Simulation summary

Q: What does rev-vdW-DF2 give for a vacancy of In beside an adatom of H in free-standing monolayer InSe (remark: not checked against measurements)?
A: The binding energy (positive if they attract) (between neutral defects) is 2.19 eV.

Q: What does transition-state theory with Eckart tunneling on CCSD(T)//ωB97X-D3(BJ) give for the gas-phase reaction BH2CH3 + H2 → BH3 + CH4 (remark: the same calculation in ωB97M-V missed its lab check on rates)?
A: The log10 of the rate constant in cm³ molecule⁻¹ s⁻¹ (100 °C, high-pressure limit) is -23.9, the log10 of the rate constant in cm³ molecule⁻¹ s⁻¹ (200 °C, high-pressure limit) is -21.6, the log10 of the rate constant in cm³ molecule⁻¹ s⁻¹ (300 °C, high-pressure limit) is -20.0 and the log10 of the rate constant in cm³ molecule⁻¹ s⁻¹ (400 °C, high-pressure limit) is -18.9.

Q: What does DFT (r2SCAN) give for cleavage on the (111) plane of Cu3Pd (Pm-3m) (L12 structure, cut between atomic planes 2.12 Å apart, with Cu and Pd outermost on both sides)?
A: The density of broken bonds is 51.4 per nm² and the longitudinal elastic stiffness along the plane's normal is 274 GPa.

Q: What does r2SCAN+rVV10 give for antipolar orthorhombic (Pbca) HfO2 (clamped to the polar phase's (101) plane at +3% biaxial strain, in its own lowest orientation)?
A: The volume per cation site is 33.67 Å³ and the mean in-plane stress (positive if tensile) is 7.2 GPa.

Q: What does DFT (r2SCAN) give for a Si monovacancy next to Sn on the Si site in α-quartz SiO2 (No. 154) (net magnetization 1 μB (q = -1), 0 μB (q = -2), metastable geometry for q = -2) (remark: the same atoms are lower as another defect; it has rearranged away from the named sites)?
A: The mass-weighted displacement ΔQ between the charge states (-1/-2) is 8.65 amu^½ Å and the largest displacement of an atom between the charge states (-1/-2) is 1.10 Å.

Q: What does ωB97M-V/SMD//B3LYP-D4 give for the aqueous oxidation of the Si-Sb bond of SiH2(OH)-SbH2 (a cluster model of antimony-doped silicon) by ClO⁻ (3 extra explicit H2O, [etchant] = 1 M, multistep oxidation, not the lowest path found) (remark: this method missed its lab check; only the oxidant's O transfer was searched, and its Cl transfer may be much faster)?
A: The Gibbs energy barrier at 25 °C (largest rise from the reactants or any minimum reached first) is 35.7 kJ/mol.

Q: What does optB88-vdW on rev-vdW-DF2 geometries give for an ordered monolayer of the phosphonic acid C12H11O3P (R-PO(OH)2 → RPO3H* + ½ H2, R = biphenyl-4-yl) on clean Ir(111) single-crystal surface (2-molecule cell, 4.49 molecules/nm²) (remark: not checked against measurements; a thicker slab probably binds a little more strongly)?
A: The reaction energy per molecule (from the uncoated surface and the gas, negative if favourable) is -2.19 eV.

Q: What does transition-state theory on r2SCAN+rVV10 give for the reaction CCl4(g) → CCl3* + Cl* (dissociative adsorption; CCl3 goes to the P atom and Cl to the In atom) at the two atoms of one dimer (bare In and bare P) on mixed-dimer (2×4) reconstruction of clean InP(001) (in-plane supercell area 2.77 nm²) (remark: this method missed its lab check on barriers)?
A: The log10 of the rate of crossing the barrier in s⁻¹ (from the gas at 1 Torr, per free site, 400 °C) is 2.8, the log10 of the rate of crossing the barrier in s⁻¹ (from the gas at 1 Torr, per free site, 550 °C) is 2.8, the log10 of the rate of crossing the barrier in s⁻¹ (from the gas at 1 Torr, per free site, 700 °C) is 2.9, the log10 of the rate constant of crossing the barrier in s⁻¹ (from the adsorbed state, 400 °C) is 10.4, the log10 of the rate constant of crossing the barrier in s⁻¹ (from the adsorbed state, 550 °C) is 10.9 and the log10 of the rate constant of crossing the barrier in s⁻¹ (from the adsorbed state, 700 °C) is 11.2.